DFT results

When the reaction SiHCl3(g) + H* → SiHCl2* + HCl(g) (exchange with a surface group; the two bonds swap partners) at a surface Si atom on Si(110) surface covered with adsorbed hydrogen (A = 1.25 nm² per surface cell) is calculated with transition-state theory on RPBE//r2SCAN+rVV10 (remark: not checked against measurements), the log10 of the gas-surface reaction rate in s⁻¹ per free site at a reactant gas pressure of 1 Torr and 400 °C is -20.4, the log10 of the gas-surface reaction rate in s⁻¹ per free site at a reactant gas pressure of 1 Torr and 600 °C is -15.2, the log10 of the gas-surface reaction rate in s⁻¹ per free site at a reactant gas pressure of 1 Torr and 800 °C is -11.9 and the log10 of the gas-surface reaction rate in s⁻¹ per free site at a reactant gas pressure of 1 Torr and 1000 °C is -9.6.

When the etch step (*O)3SiF + HF(g) → (*O)2SiF2 + *OH (HF breaking the Si-O back bond) on SiO2 (amorphous, free surface OH: 1.4 nm⁻²) (attack on the 1.66 Å bond of the Si with pre-reaction bonds to F (1.58 Å) and O (1.62, 1.64, 1.66 Å), in a cell of 1.45 nm²) is calculated with transition-state theory on HSE06-D3(BJ)//r2SCAN+rVV10 with a ωB97M-V cluster correction (remark: r2SCAN+rVV10 missed its lab check on barriers; one patch of a glass that a learned potential made; one site of one small amorphous model; the surface is metastable, as it has a lower form), the log₁₀[r(1 Torr, 25 °C)/s⁻¹] for reaction from the gas phase (r per free site) is -5.4, the log₁₀[r(1 Torr, 250 °C)/s⁻¹] for reaction from the gas phase (r per free site) is -2.1, the log₁₀[r(1 Torr, 600 °C)/s⁻¹] for reaction from the gas phase (r per free site) is -0.2, the log10(k/s⁻¹) for barrier crossing from the adsorbed state at 25 °C is -1.7, the log10(k/s⁻¹) for barrier crossing from the adsorbed state at 250 °C is 4.1 and the log10(k/s⁻¹) for barrier crossing from the adsorbed state at 600 °C is 7.2.